{"compound": "tetragonal PrFeCo3Si4", "space_group": "I4/mmm", "method": "r²SCAN", "remark": "4f moments left out", "highest magnetic moment on any atom [μ_B]": 0.70, "spontaneous magnetization [T]": 0.12, "modulus of the electron spin polarization P(EF) [%]": 33, "ferromagnetic stabilization energy relative to the lowest competing magnetic order [meV per magnetic atom]": 4.3}